When Al<sub>3</sub>Ga<sub>2</sub>N<sub>4</sub>P in Imm2, orthorhombic is calculated with r2SCAN meta-GGA, the volume is 12 Å³ per atom.
When Cd3Pt4Ga in I4/mmm is calculated with PET-OMAD-S (machine-learned potential), the elastic constant C44 is 58.48 GPa, the Poisson's ratio (Hill average) is 0.361, the longitudinal speed of sound in a polycrystal is 3.875 km/s, the transverse speed of sound in a polycrystal is 1.804 km/s and the elastic Debye temperature is 239.3 K.
We ran DFT-LDA on Ni<sub>3</sub>Zn in Pm-3m, cubic and found that its net moment is 0.3 μB per atom.
We ran GW (G0W0 from r2SCAN) on monoclinic Ga<sub>2</sub>O<sub>3</sub> (+2% uniaxial deformation along [010]) and found that its computed band gap is 4.5 eV. In the lab, unstrained Ga2O3 (C2/m) shows a band gap of 4.8 eV (approximate).
When MgCd<sub>4</sub>S<sub>2</sub>Se<sub>3</sub> in R3m, rhombohedral is calculated with r2SCAN meta-GGA (remark: doubtful), the mean electronic relative permittivity is 5.661 and the long-wavelength refractive index (mean over directions) is 2.379.
When CsBe<sub>4</sub>P<sub>3</sub> in P4/mmm, tetragonal (external pressure of 4 GPa) is calculated with DFT (PBEsol) (remark: doubtful), the mean electronic relative permittivity is 8.996 and the long-wavelength refractive index (mean over directions) is 2.999.
When SrRuNiO<sub>6</sub> in P312, trigonal is calculated with LDA+U, the net moment is 0.2 μB per atom.
We ran DFT (PBEsol) on SrMgAl<sub>3</sub> in I-4m2, tetragonal (remark: without LO-TO splitting) and found that its top optical phonon is 355 cm⁻¹.